Computed values

r²SCAN with independent particles and HSE06's gap, where absorption reaches 1 per μm gives trigonal GaPHI [No. 156] (remark: 1.31 eV above the gap) an optical absorption edge taken at α = 1 μm⁻¹ of 2.79 eV.

r²SCAN predicts that trigonal Ni<sub>2</sub>Al<sub>5</sub>Te<sub>2</sub> [No. 164] has a width of the spectral range with hyperbolic behavior of 0.00 eV, a C* value in CIELAB colour space of 6, a CIE L* of 66, a CIELAB red–green component of 4, a yellowness (b*) of -4 and a lowest principal plasma energy of 2.35 eV.

r²SCAN+rVV10 predicts that the monoclinic MgBr<sub>2</sub>·6H<sub>2</sub>O (11-1) surface [No. 12] (remark: perhaps lowered by a distortion) has a γ<sub>surf</sub> of 0.24 J/m².

r²SCAN predicts that orthorhombic ScVC<sub>2</sub> [No. 62] has a bulk modulus B<sub>0</sub> of 210 GPa.

r²SCAN gives tetragonal Dy<sub>2</sub>Ni<sub>2</sub>Sb [No. 127] (remark: 4f moments left out) a total magnetic moment per atom of 0.00 Bohr magnetons per atom.

r²SCAN predicts that tetragonal OsZnGaGe [No. 102] has a total magnetic moment per atom of 0.00 Bohr magnetons per atom.

derived from AMSET without the carriers' screening of phonons (r²SCAN's bands fitted to HSE06's, with spin-orbit coupling), and from the phonons' Boltzmann equation (r²SCAN+rVV10) gives monoclinic ScSbTe<sub>3</sub> [No. 15] (temperature: 300) a ZT_max (p-type, T = 600 K, κ<sub>ph</sub> scaled from 300 K) of 0.62.

G0W0@r²SCAN predicts that hexagonal MoO<sub>3</sub> [No. 189] (gap: G0W0) has a computed G0W0 direct quasiparticle gap of 3.86 eV.

r²SCAN, quasi-harmonic to first order gives orthorhombic TbB<sub>3</sub>O<sub>6</sub> [No. 60] a thermal expansion coefficient along the c axis at room temperature calculated with r2SCAN of 4.7 ppm/K.

r²SCAN gives Sc3AlN [Pm-3m] a ρ(300 K) for 8 nm × 8 nm wire (r2SCAN, SOC-corrected where applicable) of 55.0 uOhm cm, a r2SCAN Drude scattering time τ of electrons at room temperature, including any SOC correction of 22.6 fs, an electrical resistivity due to phonon scattering at 77 K in the Ziman approximation, using r2SCAN with any correction for spin-orbit interaction of 1.73 uOhm cm, a ħω_p (r2SCAN, incl. any SOC correction) of 3.10 eV, a (1/ρ)(dρ/dT) of the phonon-limited resistivity at room temperature in r2SCAN with any SOC correction of 0.418 % per K and a r2SCAN electrical resistivity anisotropy ratio (max/min, including any SOC correction) of 1.00.

r²SCAN gives triclinic SrLa<sub>5</sub>BiS<sub>7</sub> [No. 1] an E<sub>form</sub> of -2.29 eV per atom.

r²SCAN+rVV10 gives the orthorhombic NbPTe (011) surface [No. 71] a work function Φ of 5.05 eV.

r²SCAN predicts that CoBe6 [R-3] has a shear modulus μ of 101 GPa and an elastic modulus of 243 GPa.

HSE06+D3 gives hexagonal MoSe<sub>2</sub> [No. 194] a high-frequency dielectric constant of 13.30, a min. optical phonon freq. (Γ point) of 36 cm⁻¹ and a maximum phonon frequency ω<sub>max</sub> at Γ (with NAC) of 379 cm⁻¹. Experimentally, it has an electronic permittivity of 17.1 (2H, in the basal plane, infrared reflectivity).

r²SCAN+rVV10 predicts that triclinic KBiCl<sub>4</sub> [No. 2] has a calculated density of 3.84 g cm⁻³, an energy above the convex hull of competing phases of 17 meV atom⁻¹ and an E<sub>coh</sub> of 3.05 eV per atom.

r²SCAN predicts that tetragonal HfZrN<sub>2</sub> [No. 123] has a shear modulus μ of 163 GPa and an elastic modulus of 409 GPa.

r²SCAN gives Cu3Zn2S5 [R3m] a lowest principal plasma energy of 0.90 eV, an E<sub>p</sub>,mid/E<sub>p</sub>,max of the three principal plasma energies of 1, an integrated solar absorptance A<sub>sol</sub> of an optically flat surface of 46 %, a luminous transmittance in daylight (200 nm film) of 19 %, a plasmonic figure of merit −ε′/ε″ at 555 nm of 0.00 and a 555 nm reflectivity of 3 %.

strained cells' stresses (r²SCAN+rVV10) predicts that orthorhombic Na<sub>2</sub>AuAs [No. 63] (temperature: 600, bands: hse06, carriers: electrons, doping: 19) has a longitudinal (P-wave) modulus fed into AMSET of 62 GPa.

r²SCAN predicts that Ca3La7Ce3N13 [R3] has an E<sub>form</sub> of -1.50 eV per atom.

r²SCANh predicts that Rb6MnInO6 [P21] (remark: the magnetic order is undecided) has a total magnetic moment per atom of 0.00 Bohr magnetons per atom.

r²SCAN gives orthorhombic CuPdO<sub>2</sub> [No. 47] a bulk modulus B<sub>0</sub> of 174 GPa.

Boltzmann transport in two models of scattering (r²SCAN's bands fitted to HSE06's, with spin-orbit coupling) predicts that tetragonal La<sub>2</sub>GeS [No. 141] (temperature: 300, bands: hse06, doping: 20) has a two-signed Seebeck coefficient S (T = 300 K) of -3 μV/K.

r²SCAN+U predicts that ZnFeO2 [Fdd2] has a largest local moment of 3.29 μB, a net magnetization of 0.00 T and an energy gain of the FM state over the most stable alternative spin configuration of -69 meV per magnetic atom.

rev-vdW-DF2 predicts that orthorhombic InAsS<sub>3</sub> [No. 36] has an E<sub>form</sub> of -0.37 eV per atom.

r²SCAN+rVV10 predicts that monoclinic LaInBiAs [No. 11] has a calculated density of 7.93 g cm⁻³, an energy above the convex hull of competing phases of 114 meV atom⁻¹, an E<sub>coh</sub> of 3.94 eV per atom and a DOS at E<sub>F</sub> of 0.23 per eV per atom.

r²SCAN gives rhombohedral V<sub>6</sub>ReFe<sub>3</sub> [No. 166] a largest local moment of 2.39 μB, a net magnetization of 0.00 T and an abs((N_↑ − N_↓)/(N_↑ + N_↓)) at E<sub>F</sub> of 0.00 %.

r²SCAN+rVV10 predicts that KSn2Br5 [I4/mcm] has a shear modulus μ of 10 GPa and an elastic modulus of 26 GPa.

r²SCAN, from the elastic constants gives orthorhombic Cs<sub>2</sub>SmReN<sub>4</sub> [No. 31] a polycrystalline P-wave velocity V<sub>P</sub> of 3.64 km s⁻¹, a S-wave velocity V<sub>S</sub> of the polycrystalline aggregate of 1.87 km s⁻¹ and a Debye temperature θ<sub>D</sub> calculated from elastic constants of 218 K.

r²SCAN+rVV10 gives Sn2S3 [R-3m] a ΔR between polarizations at 633 nm of 18 points, an imaginary part of the interband dielectric function averaged over 800–2500 nm of 14.9, a mean absorption cross section per unit volume of a small sphere in water at wavelengths from 700 to 1350 nm of 12.9 μm² per μm³ and a mean absorption cross section per unit volume of a small sphere in water at wavelengths from 400 to 700 nm of 6.4 μm² per μm³.

r²SCAN predicts that Rh13Ag3In14 [P-3m1] has an E<sub>form</sub> of -0.44 eV per atom.

r²SCAN predicts that orthorhombic Sr<sub>2</sub>LaO<sub>3</sub> [No. 71] has a ΔR between polarizations at 555 nm of 8 points.

r²SCAN predicts that cubic V<sub>3</sub>W [No. 223] has a cell volume per atom of 14.2 Å^3/atom.